{"compound": "amorphous Si3N4 with 4.3 NH2 and 4.3 NH per nm²", "system": "bis(ethylcyclopentadienyl)ruthenium adsorbed on a full inhibitor layer of benzoic acid (bound by PhCOOH + NH2* → C7H5O2* + NH3; 4.3 per nm²), 1.16 nm² cell", "method": "r2SCAN+rVV10", "remark": "one patch of a glass that a learned potential made; the slab has a lower form", "d_min(Ru_molecule–H_inhibitor) [Å]": 3.05, "height of the precursor Ru atom above the topmost heavy atom of the undisturbed layer [Å]": 2.6, "net QTAIM (Bader) charge of the adsorbed species [e]": 0.02}
{"compound": "the aqueous cleavage of the Si-N bond of Si(NH2)3-NHSiH3 (a cluster model of silicon nitride) by HCl", "system": "3 further explicit waters, etchant at 1 mol/L, its parts already together, associative path", "method": "ωB97M-V/SMD//B3LYP-D4", "remark": "this method missed its lab check", "electronic energy of the reactant complex relative to the isolated reactants [kJ/mol]": -92.5, "relative electronic energy of TS1 (Si–Cl bond forming, separated reactants = 0) [kJ/mol]": -33.9, "electronic energy of INT (adduct) relative to infinitely separated reactants [kJ/mol]": -42.4, "electronic energy ΔE of the second TS (rupture of the Si–N bond) measured from the separated reactants [kJ/mol]": -22.5, "electronic energy change from the isolated reactants to the product complex [kJ/mol]": -103.9}
{"compound": "a free-standing (101) film of 8 cation layers cut from non-polar orthorhombic (Pbcn) ZrO2", "system": "indexed on a 5.0 × 5.6 × 5.2 Å cell, with 2 H2O taken up on each face per 41 Å² cell", "method": "one-shot HSE06 on r2SCAN+rVV10 orbitals and geometries", "remark": "the same calculation in r2SCAN+rVV10 missed its lab check; the Pbcn crystal isn't quite a minimum; it may have no barrier to the lower form; rough, as the bare film leaves this phase; only metastable", "binding energy per adsorbed H2O relative to the pristine film (negative for favorable binding) [eV]": -1.062}
{"compound": "amorphous In-Ga-Zn oxide (In:Ga:Zn = 2:3:1)", "system": "In atom (neighbours O at 2.07, 2.09, 2.09, 2.16 and 2.32 Å; nearest metal Ga at 3.11 Å; 2.13 Å from the defect) at an O vacancy (charge +1; the missing O was bonded to 1 In and 2 Ga; nearest metals Ga at 1.7 Å, In at 2.1 Å, Ga at 2.6 Å, Ga at 2.6 Å and Ga at 3.4 Å)", "method": "HSE06 on r2SCAN geometries", "remark": "a learned potential made the glass; this form is never the stable one in HSE06", "integrated s spin density within the atom's PAW sphere [electrons]": 0.013, "atomic p spin population (PAW sphere) [electrons]": 0.016, "d spin density integrated over the atom's PAW sphere [electrons]": 0.009}
{"compound": "α-cristobalite SiO2(101) with 4.9 single silanols per nm²", "system": "reaction O-Si(OEt)3* → O-Si(OH)(OEt)2* + CH2=CH2 (alkene elimination; following O-H* + Si(OEt)4 → O-Si(OEt)3* + EtOH; the grafted Si is bonded to one O of the surface), 1.63 nm² cell", "method": "r2SCAN+rVV10", "TS bond distance O-H, shorter of the two bonds formed in the reaction [Å]": 1.04, "TS bond distance O-H, longer of the two bonds formed in the reaction [Å]": 1.43, "R(O-C) in the transition-state geometry, bond broken [Å]": 2.08, "R(C-H) in the transition-state geometry, bond broken [Å]": 1.24, "R(O-H) in the transition-state geometry, bond broken [Å]": 1.43, "lower bound on the magnitude of the imaginary frequency at the transition state [1/cm]": 646}
{"compound": "solid Ti(C4H9Se)2(C5H5)2 (C4H9Se has SMILES CC(C)(C)[Se-])", "system": "molecular crystal, space group C2/c, 2 formula units per primitive cell, an ordered model of a disordered crystal", "method": "rev-vdW-DF2", "remark": "this method missed its lab check on differences between like compounds; this functional's sublimation energies depend on the pseudopotentials", "sublimation energy excluding zero-point and thermal contributions [kJ/mol]": 130.9, "enthalpy of sublimation at 298 K [kJ/mol]": 129.0, "energy cost of breaking up the lattice into free molecules without geometry relaxation [kJ/mol]": 134.9, "molecular relaxation energy (gas-phase minimum minus isolated molecule at its crystal geometry) [kJ/mol]": -4.0}
{"compound": "MnP-type NiSi", "space_group": "Pnma", "system": "N migration by the interstitial mechanism, path: the lowest for long-range travel along one line", "method": "DFT (PBEsol)", "remark": "a rival form or path lies close; not checked against measurements", "lowest principal component of the activation elastic dipole tensor, transition state minus the orientation average of the ground state (positive if the crystal expands) [eV]": -6.5, "ΔP2 (ΔP1 ≤ ΔP2 ≤ ΔP3), principal values of the saddle-point elastic dipole minus the orientation-averaged ground-state dipole, positive = expansive [eV]": 0.6, "maximum eigenvalue of the elastic dipole difference P_saddle − ⟨Pgs⟩, with ⟨ ⟩ the average over orientations (positive = expansive) [eV]": 11.0}
{"compound": "Ir(CH2CHCH2)(CO)3 on the (111) surface of iridium", "method": "RPBE//rev-vdW-DF2", "remark": "the same calculation in rev-vdW-DF2 missed its lab check on binding energies; a bond is so stretched that an adsorbate may be little more than its pieces; a ligand is bound by another atom than usual; some starts fell apart, so it may be short-lived", "Gibbs free energy change on adsorption (harmonic) at 200 °C and 10 Pa [eV]": -0.19, "Gibbs free energy change on adsorption (harmonic) at 300 °C and 10 Pa [eV]": 0.14, "Gibbs free energy change on adsorption (harmonic) at 400 °C and 10 Pa [eV]": 0.46}
{"compound": "O diffusion from a deeper to a shallower site at Al/Ni-terminated NiAl(110)", "system": "the most weakly bound atom of an adsorbed layer of 10.0 O atoms/nm² (7 per cell), with the others left on the surface, from its most stable site up to 2.15 Å deep to that on the surface", "method": "r2SCAN+rVV10 on rescaled rev-vdW-DF2 geometries", "remark": "not checked against measurements; the saddle leads to a state with another adatom moved", "overall electronic energy barrier (w/o ZPVE) [eV]": 1.02}
{"compound": "gas-phase reaction Mg(acac)2(NHMe2) → Mg(acac)2 + HNMe2", "system": "acac: acetylacetonato", "method": "CCSD(T)//PBE0-D3(BJ)", "remark": "not checked against measurements", "ΔH_diss(298 K) of the bond [kJ/mol]": 68.8}
{"compound": "gas-phase dissociation Al(NEt2)3⁺ → Al(NEt2)2 + NEt2⁺ (rearranged)", "method": "ωB97M-V//ωB97X-D3(BJ)", "remark": "not checked against measurements", "ΔE_diss(0 K) [eV]": 2.10}
{"compound": "h-BN monolayer, free-standing, with a 21.8° tilt grain boundary of 5- and 7-membered rings with like-atom N-N bonds, and one Au atom", "method": "rev-vdW-DF2 on r2SCAN+rVV10 geometries", "remark": "the same calculation in r2SCAN+rVV10 missed its lab check", "E_sheet + E_free atom − E_sheet+atom at the most stable site [eV]": 0.53, "ETS − E_free atom for penetration through the sheet [eV]": 3.29, "ΔE_min (ref. adatom on pristine sheet) [eV]": -0.16, "relative energy of the pass-through transition state (zero: adatom on pristine sheet) [eV]": 3.66}
{"compound": "initially bare InP(110), after adsorbing 8.2 H per nm²", "system": "reaction H(g) → H(surface), 1.47 nm² cell", "method": "RPBE//r2SCAN+rVV10", "remark": "r2SCAN+rVV10 missed its lab check on metals", "average ΔE of reaction over the coverage range from zero to the present coverage [eV]": -2.38}
{"compound": "amorphous phase of In-Ga-Zn-O with 5:1:6 cation stoichiometry", "system": "Zn atom (bonded to 4 O at 1.93 to 2.02 Å), defect-free, quenched sample 3", "method": "LAK on r2SCAN geometries", "remark": "such values missed their lab check; a learned potential made the glass", "nuclear quadrupole coupling constant C_Q of ⁶⁷Zn [MHz]": 15.0}
{"compound": "amorphous Ga-Zn-O with Ga:Zn = 1:5", "system": "O atom (neighbours Ga at 1.85 Å (which has 3 O), Zn at 1.96 Å (4 O), Zn at 2.02 Å (4 O); 2.94 Å from the defect) at an O vacancy (charge +1; the missing O was bonded to 1 Ga and 2 Zn; nearest metals Ga at 1.7 Å, Zn at 1.9 Å, Zn at 2.3 Å, Zn at 3.3 Å and Zn at 3.6 Å)", "method": "LAK on r2SCAN geometries", "remark": "not checked against measurements; a learned potential made the glass; the structure isn't a minimum in HSE06; this form is never the stable one in HSE06", "¹⁷O isotropic hyperfine coupling constant [MHz]": -37.2, "smallest-magnitude principal value of the ¹⁷O hyperfine tensor [MHz]": -27.3, "oxygen-17 principal hyperfine parameter A of intermediate magnitude [MHz]": -27.8, "oxygen-17 principal hyperfine parameter A of largest magnitude [MHz]": -56.6}
{"compound": "yttrium aluminum garnet (Y3Al5O12)", "system": "Zn at the Y position (ZnY)", "method": "DD-RSH-CAM", "nearest-neighbour distance dNN of Zn (neighbour: O), charge +3 [Å]": 1.98, "off-center distance of the Zn dopant, charge state +3 [Å]": 0.74, "nearest-neighbour distance dNN of Zn (neighbour: O), charge +2 [Å]": 2.00, "off-center distance of the Zn dopant, charge state +2 [Å]": 0.64, "nearest-neighbour distance dNN of Zn (neighbour: O), charge +1 [Å]": 2.01, "off-center distance of the Zn dopant, charge state +1 [Å]": 0.67}
{"compound": "bare Cu(111) versus α-cristobalite SiO2(101) with 4.9 Si-H per nm²", "system": "initial uptake of HfCl4 with no inhibitor, precursor at 10 Pa", "method": "transition-state theory on r2SCAN+rVV10 (no better than guessing on published processes)", "remark": "this method missed its lab check on sticking probabilities; first steps on ideal surfaces, not a film's selectivity; the limits are for a further step that takes 1 s or no time; this approach missed its lab check on selectivity", "lower limit of log10 of the uptake rate on Cu(111) over that on H-terminated cristobalite (150 °C)": 10.2, "lower limit of log10 of the uptake rate on Cu(111) over that on H-terminated cristobalite (250 °C)": 6.1, "lower limit of log10 of the uptake rate on Cu(111) over that on H-terminated cristobalite (350 °C)": 3.2, "upper limit of log10 of the uptake rate on Cu(111) over that on H-terminated cristobalite (150 °C)": 26.1, "upper limit of log10 of the uptake rate on Cu(111) over that on H-terminated cristobalite (250 °C)": 24.5, "upper limit of log10 of the uptake rate on Cu(111) over that on H-terminated cristobalite (350 °C)": 23.4}
{"compound": "amorphous Ta2O5 with 4.7 OH per 100 Å² of surface", "system": "reaction O-H* + Ru(PhEt)(Et-chd) → O-Ru(Et-chd)(PhEt·H)* (Ru(PhEt)(Et-chd) = (1-ethyl-1,4-cyclohexadiene)(ethylbenzene)ruthenium), 1.27 nm² cell", "method": "rev-vdW-DF2//r2SCAN+rVV10", "remark": "not checked against measurements; one patch of a glass that a learned potential made; the path runs on past a lower product; the slab has a lower form", "reaction energy from the separated reactants to the adsorbed products [eV]": -0.66}
{"compound": "gaseous AlCl2(NMe2)", "system": "name: dichloro(dimethylamido)aluminium", "method": "ωB97M-V//ωB97X-D3(BJ)", "vertical ionization potential [eV]": 8.87}
{"compound": "[MoO3(C3H2O4)(H2O)]²⁻ dissolved in water", "system": "distorted octahedral, singlet, ligand bound by 2 carboxyl O; ligand, in any protonation state: malonate", "method": "ωB97M-V/SMD//B3LYP-D4 with no outer waters", "Mo–O(carboxyl) Wiberg bond index": 0.29, "minimum Mo=O Wiberg bond order": 1.50, "max WBI(Mo–O_oxo)": 1.53, "Mo–OH2 Wiberg bond index": 0.15}
{"compound": "reaction of Zn(C2H5)2 with HCOOH to form Zn(C2H5)(HCOO) and C2H6 in the gas phase", "method": "ωB97X-D3(BJ)", "reaction entropy ΔSr (298 K, 1 bar) [J/(mol K)]": -21.8, "reaction zero-point energy change ΔE_ZPE [kJ/mol]": 0.8}
{"compound": "lutetium nickel borocarbide", "space_group": "I4/mmm", "system": "r2SCAN structure", "method": "DFT (PBEsol)", "specific Sharvin conductance, (001) plane [×10¹⁵ S/m²]": 0.718, "specific Sharvin conductance, (100) plane [×10¹⁵ S/m²]": 0.727, "specific Sharvin conductance, (110) plane [×10¹⁵ S/m²]": 0.789, "specific Sharvin conductance, (101) plane [×10¹⁵ S/m²]": 0.740, "specific Sharvin conductance, (111) plane [×10¹⁵ S/m²]": 0.784}
{"compound": "gaseous FeF(CO)2", "system": "name: dicarbonylfluoroiron", "method": "ωB97M-V//ωB97X-D3(BJ)", "remark": "not checked against measurements; a ground state's spin is unsure", "vertical ionization potential [eV]": 8.08, "adiabatic ionization energy (AIE) [eV]": 7.47}
{"compound": "solution-phase reaction HF + Si(OH)3(NHSiH3) → SiH3(NH2) + SiF(OH)3 (solvent: water)", "system": "undissociated molecules at 1 mol/L in pure water, no explicit solvent", "method": "ωB97M-V/C-PCM//B3LYP-D4", "remark": "checked against only a few measurements", "ΔG_rxn at 25 °C [kJ/mol]": -73.3}
{"compound": "gas-phase dissociative ionization e⁻ + HfEtCl2 → HfCl2 + C2H5⁺ + 2 e⁻", "method": "CCSD(T)//ωB97X-D3(BJ)", "remark": "not checked against measurements; spin-contaminated", "thermodynamic energy threshold E_thr at 0 K [eV]": 10.91}
{"compound": "H-covered Si0.75Ge0.25(001)-2×1, strained to the lattice of Si (−1.0%)", "system": "reaction Si2H6(g) + H* → SiH3* + SiH4(g) (exchange with a surface group; the molecule's Si atom gives one of its own H atoms to the leaving group, and takes the surface's) at a surface Si atom, 2.36 nm² cell", "method": "transition-state theory on ωB97M-V//r2SCAN+rVV10 with a CCSD(T) cluster correction", "remark": "not checked against measurements; one random arrangement of the alloy", "lg(k/s⁻¹), adsorbed state → TS, at 800 °C": 3.2, "lg(k/s⁻¹), adsorbed state → TS, at 1000 °C": 4.7}
{"compound": "the reaction Ti(HCl)(NH2)Cl* → Ti(NH2)Cl* + HCl* on N/Ti-terminated TiN(100)", "method": "r2SCAN+rVV10//rev-vdW-DF2", "remark": "the same calculation in rev-vdW-DF2 missed its lab check; freeing the products takes more than this barrier; a reactant or product has no intact minimum; further bonds break past the saddle", "Ea from the adsorbed reactant [eV]": 0.05}
{"compound": "a-In-Zn-O (In:Zn = 1:3) containing an H_i defect", "system": "charge 0, with H bonded to Zn at 1.63 Å, Zn at 1.70 Å, and 2.42 Å from the nearest O", "method": "DFT (r2SCAN)", "remark": "a learned potential made the glass", "Bader atomic charge of H [e]": -0.31}
{"compound": "Ir_i in amorphous Al2O3", "system": "charge +2, Fermi level at mid-gap, mean over cells' lowest sites", "method": "DFT (r2SCAN)", "remark": "not checked against measurements; a learned potential made the glass; the glass settled further in some cells", "dissolution energy relative to bulk Ir [eV]": 4.84, "incorporation energy relative to an isolated Ir atom [eV]": -2.27}
{"compound": "sp²-hybridized amorphous BN", "system": "one Ne atom", "method": "r2SCAN+rVV10", "remark": "not checked against measurements; the glass is a bond-switching model", "median permeation activation energy EP (5 cells, maximum along the most favorable pathway through the glass, measured from the free gas) [eV]": 1.56, "ZPE-corrected permeation barrier (highest point on the lowest-barrier path through the glass, relative to the free gas, median of 5 cells) [eV]": 1.60}
{"compound": "SiCH3* + H* → CH4* + Si* on the silicon-terminated (112) surface of tetragonal MoSi2", "method": "rev-vdW-DF2", "remark": "the surface itself rearranges", "length of the breaking C-Si bond in the transition state [Å]": 2.32, "C···H distance in the TS geometry (bond making) [Å]": 1.40, "imaginary frequency of the transition state (magnitude, rigid slab) [1/cm]": 1376, "net Bader charge on the adsorbate in the activated complex [e]": -0.08, "zero-point energy correction to the forward activation energy [eV]": -0.09}
{"compound": "Ce-doped polar orthorhombic HfO2 (Pca2₁) with Ce on 6.25% of cation sites", "system": "(001) film at 0% biaxial strain, one quasi-random Hf30Ce2O64 cell", "method": "r2SCAN+rVV10", "unit-cell volume per cation site [Å³]": 33.61, "⟨δ_polar⟩ of the anions from fluorite sites [Å]": 0.279, "in-plane film stress, averaged over the two in-plane directions (tensile > 0) [GPa]": 0.0}